DFT results

intermetallic Ag2Ni3Sn2 (C2/m, no. 12), +1.5% [010] uniaxial strain by PBE => lattice parameter a 11.89 Å, b 4.117 Å, cell length c 5.393 Å, volumetric mass density 8.426 g/cm3, nearest-neighbor distance averaged over all atoms 2.592 Å, shortest Ag–neighbor distance in the first coordination shell 2.651 Å
Pb3C2Ge (P3m1, no. 156), under 2 GPa by PBEsol => lattice parameter a 3.654 Å, cell length c 22.02 Å, volumetric mass density 9.368 g/cm3, nearest-neighbor distance averaged over all atoms 2.408 Å, shortest Pb–neighbor distance in the first coordination shell 2.251 Å, longest Pb bond length in the first coordination shell 3.011 Å
B2 NiAl by PBE => lattice parameter a 2.894 Å, volumetric mass density 5.872 g/cm3, nearest-neighbor distance averaged over all atoms 2.506 Å; vs experiment: a = 2.874 Å (CsCl type, single crystal, 298 K), density 5.9 g/cm³ (B2, approximate)
Rb4MnNi3F12 (rubidium manganese nickel fluoride) (R-3m, no. 166) by PBE+U => lattice parameter a 6.030 Å, cell length c 29.77 Å